[SCAN+rVV10] In3Ga4AsSb6 [Cm], neutral In-on-Sb antisite (site 1 of 6), 42-atom supercell, referenced to the pure elements (remark: doubtful: it includes the strain energy of another functional's geometry): formation energy = 1.12 eV
[PET-OMAD-S (machine-learned potential)] HfTaW2C4 [P-1]: volume = 10.9 Å³ per atom
[MS-PBEl] Mg2PbMnO6 [R3], substitutional Sb on the Mg site (site 1 of 2), sublattice concentration 1/8 (remark: doubtful: it includes the strain energy of another functional's geometry): substitution energy = 2.34 eV
[DFT-r2SCAN] La2NTe(001) [P4/nmm], 9.3 Å thick: density of states within about 0.2 eV of the Fermi level = 0.485 states/eV per atom